First-principles data

Crystal	Space group	Functional	Shear modulus μ [GPa]	Tensile modulus [GPa]
lithium nickel vanadate	P4322	r2SCAN+U	73	185